Computed values

We ran DFT (r2SCAN) on a Si vacancy near the HfO$_2$/Si(001) interface (HfO$_2$/Si(001) interface 1 at the upper face of the Si, 1.7 Å deep in Si, site with Si coordination number 4) (remark: one site in one model; the defect moves or rebonds away from this site; includes a wider rearrangement of the stack; not converged with the cell's size; the same calculation in HSE06 missed its lab check) and found that its U_eff (q = +1) is -0.29 eV and its U_eff (q = 0) is 1.62 eV.
When a near-interface carbon interstitial in SiO$_2$/4H-SiC(1$\bar{1}$00) (0.9 Å into the 4H-SiC from interface 1, bonded to 3 C at charge +2, bonded to 3 C + 1 Si at charge -2) is calculated with DFT (r2SCAN) (remark: one site in one model; includes a wider rearrangement of the stack; the defect moves or rebonds away from this site; the same calculation in HSE06 missed its lab check), the U_eff (q = +1) is 1.19 eV, the U_eff (q = 0) is 1.27 eV and the U_eff (q = -1) is 0.53 eV.
When H_i near the Si$_3$N$_4$/Al$_{0.25}$Ga$_{0.75}$N interfaces (polar faces of Al$_{0.25}$Ga$_{0.75}$N) (2.0 Å into the amorphous Si3N4 from interface 2, the N face, (000-1), of Al0.25Ga0.75N against Si3N4, bonded to 1 N at charge +1, bonded to 1 N at charge -1) is calculated with HISS (remark: one site in one model; includes a wider rearrangement of the stack; the defect moves or rebonds away from this site; the H stays a proton, with its electrons on the stack's own atoms; not converged with the cell's size; the same calculation in HSE06 missed its lab check), the U_eff (q = 0) is -2.57 eV.
We ran HISS on N-vacancy defect near the interface between HfO$_2$ and GaN(0001) (0.9 Å inside GaN from its N-polar (000$\bar{1}$) interface with HfO$_2$ (interface 2), bonded to 3 Ga and 1 Hf) (remark: one site in one model; the same calculation in HSE06 missed its lab check) and found that its U_eff (q = 0) is -0.26 eV, its U_eff (q = -1) is 1.23 eV and its U_eff (q = -2) is -0.48 eV.
When interstitial O near the interface of amorphous Al2O3 on monolayer MoS2 (5.5 Å into the amorphous Al2O3 from interface 1, bonded to 2 Al + 1 O at charge +1, bonded to 3 Al at charge -2) is calculated with TASK (remark: one site in one model; not converged with the cell's size; its depth differs with its charge; the same calculation in HSE06 missed its lab check), the U_eff (q = -1) is 0.06 eV.
We ran DFT (r2SCAN) on oxygen interstitial near the heterointerface of an amorphous La$_2$O$_3$ film on amorphous SiO$_2$ (charge-dependent bonding (+2: 3 La + 1 O, -2: 4 La), 5.3 Å within a-La$_2$O$_3$ from interface 1) (remark: one site in one model; the same calculation in HSE06 missed its lab check) and found that its U_eff (q = +1) is -0.95 eV.
We ran DFT (r2SCAN) on Ga_As point defect close to the Al$_2$O$_3$/GaAs(001) interface, As-terminated on the GaAs side (3.4 Å into the GaAs from interface 2, the lower As-terminated (001) face of GaAs against Al2O3, at a site bonded to 4 Ga) (remark: one site in one model; not converged with the cell's size; the same calculation in HSE06 missed its lab check) and found that its U_eff (q = -1) is 0.34 eV.
We ran DFT (r2SCAN) on an O vacancy near the interface in HfO$_2$/SiO$_2$/Si(001) (2.3 Å deep in a-SiO$_2$ beyond interface no. 3 (second interface of SiO$_2$ with HfO$_2$), site bound to 2 Si) (remark: one site in one model; includes a wider rearrangement of the stack; not converged with the cell's size; the same calculation in HSE06 missed its lab check) and found that its U_eff (q = +1) is -1.76 eV.